DFT results

With RPBE//rev-vdW-DF2, we obtain for Mo((CH3)3CN)2(N(CH3)2)2 adsorbed on Mo(110) precovered with 2.3 (CH3)3CN per nm² (1.75 nm² cell) (remark: the same calculation in rev-vdW-DF2 missed its lab check on clean surfaces) an adsorption energy (negative if bound) of 3.62 eV and a change in adsorption energy from the clean surface (positive if weaker) of 4.05 eV.
With optB88-vdW//rev-vdW-DF2, we obtain for the dissociation of adsorbed CH3CH2C into adsorbed CH3CHC and H on Si/Ti-terminated C54 TiSi2(131) (a < b < c setting) (remark: not checked against measurements) a reaction energy (each species adsorbed separately) of 0.22 eV.
With rev-vdW-DF2, we obtain for the reaction C2* → 2 C* on Al-terminated Ni2Al3(10-11) (remark: not checked against measurements) a reaction energy (each species adsorbed separately) of -1.31 eV.
With PBE0-D3(BJ) on r2SCAN+rVV10 geometries, we obtain for the reaction Si-O + H2 → Si-H + H-O of one molecule with one Si-O bond in non-crystalline La2Si2O7 (at one 1.59 Å bond picked for a low transition state, with the attacked Si bonded to 4 O, and the leaving O to 1 Si and 2 La at angles of 94° and 114° to the bond) (remark: a learned potential made the glass) a calculated gap of the cell at Γ (before the molecule comes) of 6.59 eV and a calculated gap of the cell at Γ (with the molecule beside it, before it reacts) of 6.63 eV.